Calculated properties

According to DFT (r2SCAN), Al_Hf at the (100) twin boundary in monoclinic HfO2 (Hf-site substitutional, d = 3.9 Å from the boundary plane, q = -1, 1 solute per 1.10 nm² of boundary area) (remark: not checked against measurements; no finite-size charge correction) has an E_seg relative to a substitutional site in bulk HfO2 (negative if bound) of 0.01 eV.